Simulation summary

B1 CaTe (100) surface by r²SCAN+rVV10 → surface energy σ 0.46 J m⁻²